Calculated properties

Formula & Symmetry & System & Method & Remark & Result \\
\hline
ordered PdGe$_{0.5}$Si$_{0.5}$ & No. 99 & - & r2SCAN meta-GGA & - & a 3.447 Å; c-axis lattice parameter 5.044 Å; volumetric mass density 8.690 g/cm^3; mean NN distance 2.493 Å; separation of the closest pair of atoms 2.489 Å \\
ordered ZnS$_{0.25}$Te$_{0.75}$ & No. 121 & - & HSE12s & doubtful: differences from other cells or methods may come from unequal k-meshes, smearings or other settings & theoretical smallest direct gap 2.285 eV \\
NbRu2Al & Fm-3m & Pd substituting for Ru, 1 in 16 & r2SCAN meta-GGA & - & a 6.163 Å; mean dopant-site bond length (CN = 8) 2.691 Å; change in average atomic volume 0.386 % \\
Pb2CN2Cl2 & C2/m & - & r2SCAN meta-GGA & - & V/N 21.5 Å^3/atom \\